Simulation summary

compound & space group & case & functional & remark & surface energy [J/m2] \\
\hline
L12 TiPd3(111) & Pm-3m, #221 & slab thickness = 4.5 Å & DFT-PBE & doubtful: it includes the strain energy of another functional's geometry & 1.58 \\
LiFe6Ge4(0001) & R-3m, #166 & slab thickness = 6.4 Å & DFT-PBEsol & - & 1.76 \\
Na4H3F(110) & P4/mmm, #123 & slab thickness = 4.7 Å & PBEsol+D3(BJ) & doubtful: it includes the strain energy of another functional's geometry & 0.45 \\
CrSn2(0001) & P6422, #181 & slab thickness = 9.9 Å & SevenNet-0 (machine-learned potential) & - & 0.28 \\